Computed values

compound  symmetry  functional  calculated energy gap [eV]
RbNaCu2O4  P21/m  HSE06  2.7
Pd3S4Br2  C2/m  HSE06  1.1